{"compound": "Rh8Cu", "space_group": "I4/mmm", "system": "at 16 GPa", "method": "vdW-DF2", "mean atomic volume [Å^3/atom]": 14.1}
{"compound": "Ga2InB3N6", "space_group": "P-62m", "method": "r²SCAN+D3(BJ)", "mean atomic volume [Å^3/atom]": 13.4}
{"compound": "Mg2HgZnSeTe3", "space_group": "P1", "method": "PBEsol", "mean atomic volume [Å^3/atom]": 30.5}
{"compound": "In2Ga2BN5", "space_group": "R3m", "method": "PBEsol", "mean atomic volume [Å^3/atom]": 11.9}